Calculated properties

1. InSbTe2, S substituting for Te (5-fold site) in a sheet, 1 in 16: PBEsol lattice constant a 4.416 angstrom, lattice parameter b 4.399 angstrom, vertical distance between the top and bottom atoms 9.294 angstrom, mean distance between the dopant and its 5 nearest neighbours 2.874 angstrom, per-atom area change ΔA/A0 -0.727 %
2. tetragonal Ta4Mo3 in I4/mmm: GAM density of states within about 0.4 eV of the Fermi energy 0.951 states/eV per atom